Computed values

Task: estimate the PBEsol on HSE06 geometries result for a Ta–Y defect pair (Ta$_{\mathrm{Hf}}$–Y$_{\mathrm{Hf}}$) in monoclinic hafnium oxide (charge -1, spin 1/2, about C1 symmetry, nucleus: Ta with 7 O at 2.00 to 2.24 Å, part of the defect and with the most spin).
Answer: spin density integrated over the atom's Voronoi cell 0.545 electrons

Task: estimate the r2SCAN on HSE06 geometries result for the complex formed by a Mg substitutional on Si and a vanadium substitutional on Si in 4H-silicon carbide (4H polytype, charge 0, spin 1/2, on the hexagonal site of Si and the quasi-cubic site of Si, about C1 symmetry, nucleus: C with 4 Si at 1.88 to 1.90 Å, 2.89 Å from the atom with the most spin).
Answer: spin density integrated over the atom's Voronoi cell 0.082 electrons

Q: What does r2SCAN on HSE06 geometries give for an Au–Te defect pair (Au$_{\mathrm{Si}}$–Te$_{\mathrm{Si}}$) in silicon (charge +1, spin 1, about C3v symmetry, nucleus: Si with 4 Si at 2.34 to 2.36 Å, 5.79 Å from the atom with the most spin, mean of 3 alike) (remark: the ground state is unsure)?
A: The spin density integrated over the atom's Voronoi cell is 0.021 electrons.